DFT results

polar Pca2₁ orthorhombic HfO2, single-domain (011) epitaxial film at -2% in-plane biaxial strain, 1 ∥ long axis, 3 ∥ polarization defined relative to the fluorite phase
functional: LDA
remark: not checked against measurements
stiffness matrix element C44: 96 GPa
stiffness matrix element C55: 110 GPa
stiffness matrix element C66: 155 GPa